Simulation summary

Compound; Symmetry; Case; Method; Remark; Result
YOs2P2; I4/mmm; -; PBEsol; -; formation energy from the elements -0.83 eV/atom
PdZnF6 (palladium zinc fluoride); R-3; -; PBEsol+DMFT; -; "maximum PM-phase persistent d-shell moment 0.069 μB; largest unscreened (instantaneous) d-shell local moment 1.015 μB"
Rh2MgIn; P4/mmm; -; HSE06; -; "average DOS within approximately ±0.2 eV of the Fermi level 0.269 states/eV per atom; mean Fermi velocity ⟨vF⟩ 7.715 10⁵ m/s; Hill shear modulus 82.56 GPa; E_Hill 208.9 GPa; elastic stiffness constant C11 239.8 GPa; elastic stiffness constant C12 102.7 GPa"
wurtzite zinc sulfide; -; -1.2% [11-20] uniaxial strain; PET-MAD-S 1.6 (machine-learned potential); -; "ΔE vs. the undeformed cell 0.842 meV atom⁻¹; applied uniaxial stress (σ > 0 for tension) -1.139 GPa"
strontium hexafluorogermanate; Fm-3m; -2.4% (111) biaxial strain; rev-vdW-DF2; -; "ΔE vs. the undeformed cell 2.635 meV atom⁻¹; average of the two in-plane principal stresses (tension taken as positive) -0.797 GPa"
CdZnSi2As4; I-4; -; PBEsol+D3; -; reciprocal of the direction-averaged inverse hole effective mass 0.168 m_0
Ca4H6BrCl; C2/m; +1.5% (010) biaxial strain; r2SCAN+D3(BJ); -; "ΔE vs. the undeformed cell 1.792 meV atom⁻¹; average of the two in-plane principal stresses (tension taken as positive) 1.308 GPa"
Ca4MgZnO6 (calcium magnesium zinc oxide); C2/m; -; r2SCAN+D3(BJ); doubtful; reciprocal of the direction-averaged inverse hole effective mass 1.550 m_0
FrBiN2 (francium bismuth nitride); Fd-3m; -; r2SCAN; -; "mass density 6.985 g/cc; mean NN distance 2.544 Å; a 9.564 Å; mean Bi-site bond distance (CN = 4) 2.071 Å"
Sr2MgSe3; Immm; -; WC; -; computed band gap 2.02 eV
Mg2Ge3O8; C2/m; -; PBEsol; -; Debye temperature from elastic constants 519.9 K
Hf5Sc3In intermetallic; Fmm2; -; PBEsol; -; "polycrystalline longitudinal elastic wave velocity vl 3.863 km/s; transverse acoustic velocity vT in polycrystalline form 2.071 km/s; Debye temperature from elastic constants 246.7 K"
Cu2InGaS4 (copper indium gallium sulfide); I-4; shear strain of +1.8% between the [001] and [110] directions; r2SCAN; -; "ΔE vs. the undeformed cell 0.913 meV atom⁻¹; shearing stress (τ) 0.820 GPa"
CsRbCd2P2 (cesium rubidium cadmium phosphide); P4mm; (001) plane strained biaxially by +1.6%, remaining dimensions unchanged; HSE06; without LO-TO splitting; highest Γ-point phonon frequency 236 cm-1
CdMg3Te4; Pmm2; -; PBEsol; without LO-TO splitting; highest Γ-point phonon frequency 272 cm-1
NbNiB4; Cmmm; -; PBEsol; -; computed band gap 0.00 eV
InGaYP3 (indium gallium yttrium phosphide); P63mc; -; PBEsol; -; formation energy from the elements -0.45 eV/atom
Sr6Pb2SO; Fm-3m; -; PBEsol; -; volume 30.6 Å^3/atom
SrCaCdAsSb; Cmc21; -; HISS+SOC; -; volume 29.6 Å^3/atom
HInSe2; R3m; -; MACE-MPA-0 (machine-learned potential); -; min. optical phonon freq. at Γ (imag. as negative) 85.13 cm-1
delafossite silver aluminate; R-3m; +0.75% (10-10) biaxial strain; PBEsol on HSE06 bands + SOC; -; "mean mobility of electrons over crystal directions at 300 K 108.4 cm²/Vs; directionally averaged electron mobility in the plane of the applied strain at T = 300 K 130.7 cm²/Vs; electron mobility perpendicular to the strained plane at 300 K 63.76 cm²/Vs; directionally averaged hole mobility at 300 K 14.72 cm²/Vs; μp (∥ strained plane, avg., 300 K) 13.08 cm²/Vs; hole mobility μh normal to the plane of strain at 300 K 18.00 cm²/Vs"
BeZn4Se2Te3; Cm; at 2 gigapascals; r2SCAN; without LO-TO splitting; highest Γ-point phonon frequency 491 cm-1
Ba3SrSn2S8 (barium strontium tin sulfide); C2; -; BEEF-vdW; -; Sr2SnS4–Ba2SnS4 mixing energy (Ama2 endmembers as reference) -0.989 meV atom⁻¹
YNbN2 (yttrium niobium nitride); P63/mmc; -; HSE06; -; computed band gap 0.27 eV